First-principles data

* Zr<sub>5</sub>P<sub>2</sub>S<sub>4</sub> in R-3m, no. 166: r²SCAN+rVV10 spectral extent of optical hyperbolicity 0.00 eV, average imaginary part of the interband relative permittivity (800–2500 nm) 30
* Ba2GeBr6 in P21/c: r²SCAN + spin-orbit coupling spin-orbit-induced spin splitting in the valence band 0.00 meV, valence-band spin-splitting coefficient α 0.00 eV Å, conduction-band spin splitting Δ<sub>c</sub> 0.00 meV, SOC-induced spin-splitting parameter α (conduction band) 0.00 eV Å